Simulation summary

Crystal  Space group  System  Theory  Remark  Result
MgAl$_2$O$_4$ spinel  Fd$\bar{3}$m, No. 227  zirconium substituting for magnesium (Zr$_\text{Mg}$)  DFT-r2SCAN  -  QTAIM charge of the Zr atom with the defect in the +2 charge state 2.61 e; QTAIM charge of the Zr atom with the defect in the +1 charge state 2.13 e; QTAIM charge of the Zr atom with the defect in the 0 charge state 1.59 e
fluorinated ($\bar{1}$11) facet of m-ZrO$_2$ carrying 18.0 F per square nanometre  -  top Zr atom (originally bonded to 6 F; already out on the surface, 6.4 Å from its lattice site) carrying 2 HCOO (the surface has 2 F fewer), restructured surface, 1.33 nm² supercell  r2SCAN+rVV10  includes a rearrangement of the surface; the surface has many rebuilt forms, and lower ones may exist; the surface is metastable, as it has a lower form  atomic charge of Zr from Bader analysis 2.82 e; Σq_Bader over the ligands -1.29 e; outward displacement of the Zr atom -1.30 Å; shortest Zr–surface bond length 2.15 Å; residual coordination number of the Zr atom to the surface 4